1. ordered GaSe$_{0.75}$S$_{0.25}$ (P3m1), (0001) biaxial strain, ε = +1%: PET-OMat-S+D3(BJ) (machine-learned potential) strain-induced change in total energy 1.697 meV/atom, average in-plane stress (tensile positive) 1.124 GPa
2. Ta3NbNi8 (P3m1), +4.5% shear strain between [0001] and [1-100]: PBEsol density of states within about 0.4 eV of the Fermi energy 1.259 states/eV per atom, strain-induced change in total energy 6.605 meV/atom, stress in shear 3.757 GPa
3. rhombohedral Nd₂AlGaO₆ (R3̄), (0001) biaxial strain, ε = +3%: PBEsol density of states within about 0.2 eV of the Fermi energy 1.494 states/eV per atom, near-E$_F$ spin polarization 100 %, largest atomic spin magnetic moment 2.844 Bohr magnetons, strain-induced change in total energy 44.70 meV/atom, average in-plane stress (tensile positive) 11.56 GPa
4. Sr3ReH7 (P63/mmc): PBE orientationally averaged effective hole mass (harmonic average) 2.332 m0